## W<sub>0.35</sub>Ni<sub>0.3</sub>B<sub>0.15</sub>P<sub>0.2</sub> metallic glass
DFT-r2SCAN results
remark: a learned potential made the glass
density ρ: 12.01 g/cm^3
mean number of nearest neighbours: 10.9
avg. bond length: 2.543 Å
energy of formation: -0.0930 eV/atom

## a-Ge<sub>0.18</sub>Sb<sub>0.08</sub>Te<sub>0.09</sub>Se<sub>0.65</sub>
r2SCAN+rVV10 results
remark: a learned potential made the glass
density ρ: 4.510 g/cm^3
E-modulus: 14.9 GPa
mean number of nearest neighbours: 2.48
avg. bond length: 2.461 Å
energy of formation: -0.129 eV/atom

## amorphous B56La37Si7 oxide
r2SCAN+rVV10 results
remark: a learned potential made the glass
density ρ: 4.147 g/cm^3
E-modulus: 61.8 GPa
cation coordination number (mean): 4.83
avg. bond length: 2.062 Å
energy of formation: -3.10 eV/atom

## amorphous Ge38Sb32Te18Se12
r2SCAN+rVV10 results
remark: a learned potential made the glass
density ρ: 5.591 g/cm^3
E-modulus: 36.1 GPa
mean number of nearest neighbours: 3.18
avg. bond length: 2.677 Å
energy of formation: 0.0573 eV/atom

## a-SiAlO<sub>x</sub>N<sub>y</sub> (Si:Al = 62:38, O:N = 85:15)
r2SCAN+rVV10 results
remark: a learned potential made the glass
density ρ: 2.668 g/cm^3
E-modulus: 113 GPa
cation coordination number (mean): 4.13
avg. bond length: 1.715 Å
energy of formation: -2.69 eV/atom

## a-Ge<sub>0.27</sub>Te<sub>0.23</sub>Se<sub>0.5</sub>
r2SCAN+rVV10 results
remark: a learned potential made the glass
density ρ: 4.538 g/cm^3
E-modulus: 16.1 GPa
mean number of nearest neighbours: 2.56
avg. bond length: 2.462 Å
energy of formation: -0.115 eV/atom

## a-Sb<sub>0.05</sub>Te<sub>0.68</sub>Se<sub>0.27</sub>
r2SCAN+rVV10 results
remark: a learned potential made the glass
density ρ: 5.521 g/cm^3
E-modulus: 18.6 GPa
mean number of nearest neighbours: 2.22
avg. bond length: 2.736 Å
energy of formation: 0.0856 eV/atom

## Zr<sub>0.51</sub>Cu<sub>0.3</sub>Au<sub>0.19</sub> metallic glass
DFT-r2SCAN results
remark: a learned potential made the glass
density ρ: 9.188 g/cm^3
mean number of nearest neighbours: 11.9
avg. bond length: 2.968 Å
energy of formation: -0.205 eV/atom

## amorphous Si69Al24Ca7 oxide
r2SCAN+rVV10 results
remark: a learned potential made the glass
density ρ: 2.496 g/cm^3
E-modulus: 77.2 GPa
cation coordination number (mean): 4.19
avg. bond length: 1.744 Å
energy of formation: -3.04 eV/atom

## amorphous Si52Y38Ca10 oxide
r2SCAN+rVV10 results
remark: a learned potential made the glass
density ρ: 3.675 g/cm^3
E-modulus: 89.7 GPa
cation coordination number (mean): 5.19
avg. bond length: 2.046 Å
energy of formation: -3.37 eV/atom

## Co<sub>0.8</sub>Ta<sub>0.06</sub>B<sub>0.14</sub> metallic glass
DFT-r2SCAN results
remark: a learned potential made the glass
density ρ: 9.388 g/cm^3
mean number of nearest neighbours: 12.2
avg. bond length: 2.461 Å
energy of formation: 0.0431 eV/atom

## a-As<sub>0.23</sub>Te<sub>0.2</sub>Se<sub>0.57</sub>
r2SCAN+rVV10 results
remark: a learned potential made the glass
density ρ: 4.699 g/cm^3
E-modulus: 15.6 GPa
mean number of nearest neighbours: 2.29
avg. bond length: 2.490 Å
energy of formation: 0.0252 eV/atom

## a-Sn<sub>0.05</sub>As<sub>0.5</sub>Te<sub>0.45</sub>
r2SCAN+rVV10 results
remark: a learned potential made the glass
density ρ: 5.384 g/cm^3
E-modulus: 21.7 GPa
mean number of nearest neighbours: 2.66
avg. bond length: 2.658 Å
energy of formation: 0.0902 eV/atom

## Ni<sub>0.5</sub>Nb<sub>0.12</sub>B<sub>0.38</sub> metallic glass
DFT-r2SCAN results
remark: a learned potential made the glass
density ρ: 7.724 g/cm^3
mean number of nearest neighbours: 11.4
avg. bond length: 2.368 Å
energy of formation: -0.234 eV/atom

## a-La<sub>0.5</sub>Ta<sub>0.24</sub>Hf<sub>0.21</sub>Pb<sub>0.05</sub>O<sub>1.82</sub>
r2SCAN+rVV10 results
remark: a learned potential made the glass
density ρ: 7.470 g/cm^3
E-modulus: 91.5 GPa
cation coordination number (mean): 6.51
avg. bond length: 2.306 Å
energy of formation: -3.51 eV/atom

## amorphous Zr65Mg23Zn12
DFT-r2SCAN results
remark: a learned potential made the glass
density ρ: 5.545 g/cm^3
mean number of nearest neighbours: 12.2
avg. bond length: 3.128 Å
energy of formation: 0.0685 eV/atom

## a-As<sub>0.5</sub>Sb<sub>0.16</sub>Te<sub>0.34</sub>
r2SCAN+rVV10 results
remark: a learned potential made the glass
density ρ: 5.456 g/cm^3
E-modulus: 23.1 GPa
mean number of nearest neighbours: 2.71
avg. bond length: 2.659 Å
energy of formation: 0.0929 eV/atom

## Ca<sub>0.65</sub>Mg<sub>0.3</sub>Pd<sub>0.05</sub> metallic glass
DFT-r2SCAN results
remark: a learned potential made the glass
density ρ: 1.832 g/cm^3
mean number of nearest neighbours: 12.2
avg. bond length: 3.664 Å
energy of formation: -0.0578 eV/atom

## amorphous Fe71B22Zr7
DFT-r2SCAN results
remark: a learned potential made the glass
density ρ: 7.249 g/cm^3
mean number of nearest neighbours: 12.0
avg. bond length: 2.510 Å
energy of formation: -0.0252 eV/atom

## a-Ga<sub>0.06</sub>Ge<sub>0.5</sub>Sb<sub>0.13</sub>S<sub>0.31</sub>
r2SCAN+rVV10 results
remark: a learned potential made the glass
density ρ: 4.496 g/cm^3
E-modulus: 52.8 GPa
mean number of nearest neighbours: 3.34
avg. bond length: 2.467 Å
energy of formation: -0.0934 eV/atom

## a-Ge<sub>0.18</sub>Te<sub>0.148</sub>S<sub>0.672</sub>
a learned potential results
density ρ: 2.972 g/cm^3
number density (ρ<sub>N</sub>): 33.48 atoms/nm³
mean number of nearest neighbours per atom: 2.378

## a-Nb<sub>0.5</sub>Ta<sub>0.45</sub>Hf<sub>0.05</sub>O<sub>2.475</sub>
r2SCAN+rVV10 results
remark: a learned potential made the glass
density ρ: 5.675 g/cm^3
E-modulus: 74.9 GPa
cation coordination number (mean): 5.58
avg. bond length: 1.959 Å
energy of formation: -2.95 eV/atom

## a-LaHfO<sub>x</sub>N<sub>y</sub> (La:Hf = 80:20, O:N = 56:44)
r2SCAN+rVV10 results
remark: a learned potential made the glass
density ρ: 6.841 g/cm^3
E-modulus: 81.5 GPa
cation coordination number (mean): 5.61
avg. bond length: 2.414 Å
energy of formation: -2.68 eV/atom

## a-Ge<sub>0.13</sub>As<sub>0.24</sub>S<sub>0.63</sub>
a learned potential results
density ρ: 2.724 g/cm^3
number density (ρ<sub>N</sub>): 34.45 atoms/nm³
mean number of nearest neighbours per atom: 2.507

## a-Zr<sub>0.59</sub>Nb<sub>0.23</sub>Ta<sub>0.18</sub>O<sub>2.205</sub>
r2SCAN+rVV10 results
remark: a learned potential made the glass
density ρ: 5.693 g/cm^3
E-modulus: 116 GPa
cation coordination number (mean): 6.17
avg. bond length: 2.072 Å
energy of formation: -3.34 eV/atom

## a-Sn<sub>0.13</sub>As<sub>0.5</sub>Te<sub>0.37</sub>
r2SCAN+rVV10 results
remark: a learned potential made the glass
density ρ: 5.467 g/cm^3
E-modulus: 24.3 GPa
mean number of nearest neighbours: 2.80
avg. bond length: 2.694 Å
energy of formation: 0.0452 eV/atom

## amorphous Mg38B31Si31 oxide
r2SCAN+rVV10 results
remark: a learned potential made the glass
density ρ: 2.562 g/cm^3
E-modulus: 79.2 GPa
cation coordination number (mean): 4.07
avg. bond length: 1.761 Å
energy of formation: -2.84 eV/atom

## a-As–Te–Se (50 at.% As, 30 at.% Te and 20 at.% Se)
r2SCAN+rVV10 results
remark: a learned potential made the glass
density ρ: 5.048 g/cm^3
E-modulus: 18.7 GPa
mean number of nearest neighbours: 2.53
avg. bond length: 2.554 Å
energy of formation: 0.0704 eV/atom

## a-In<sub>0.08</sub>Ge<sub>0.29</sub>Si<sub>0.21</sub>Te<sub>0.42</sub>
r2SCAN+rVV10 results
remark: a learned potential made the glass
density ρ: 5.021 g/cm^3
E-modulus: 35.3 GPa
mean number of nearest neighbours: 3.18
avg. bond length: 2.613 Å
energy of formation: 0.0230 eV/atom

## amorphous Zn50Si23W20Mg7 oxide
r2SCAN+rVV10 results
remark: a learned potential made the glass
density ρ: 5.060 g/cm^3
E-modulus: 70.7 GPa
cation coordination number (mean): 4.45
avg. bond length: 1.881 Å
energy of formation: -2.23 eV/atom

## a-Al<sub>0.6</sub>Ta<sub>0.4</sub>O<sub>1.9</sub>
r2SCAN+rVV10 results
remark: a learned potential made the glass
density ρ: 5.397 g/cm^3
E-modulus: 110 GPa
cation coordination number (mean): 4.88
avg. bond length: 1.872 Å
energy of formation: -3.12 eV/atom

## a-Al<sub>0.54</sub>Si<sub>0.36</sub>Y<sub>0.1</sub>O<sub>1.68</sub>
a learned potential results
density ρ: 2.890 g/cm^3
number density (ρ<sub>N</sub>): 77.16 atoms/nm³
mean coordination number (CN) of cations: 4.441